Calculated properties

Formula; Space group; Theory; Computed difference between the direct and fundamental G0W0 band gaps without excitonic effects [eV]
CaSi2B2O8; Pnma; G0W0 from r2SCAN; 0.00
aluminum orthovanadate; Cmcm; G0W0 from r2SCAN; 0.00
beta-calcium orthosilicate; -; G0W0 from r2SCAN; 0.00
beryllium telluride; P6_3mc; G0W0 from r2SCAN; 0.82
Li2CaO2; P-3m1; G0W0 from r2SCAN; 0.00
Mg2OsH6; Fm-3m; G0W0 from r2SCAN; 0.02